Simulation summary

r²SCAN+rVV10 predicts that the band of the Ru-C stretch of CH3 bonded to Al and Ru (mixed with the Al-C stretch of CH3 bonded to Al and Ru; one mode per cell) at the reacting site after the step AlMe3 → AlMe2* + Me* on clean (0001) surface of ruthenium (1.0 nm² cell) (remark: not checked against measurements; the product may have lower forms) has an out-of-plane IR intensity per cell of 2.3 km/mol.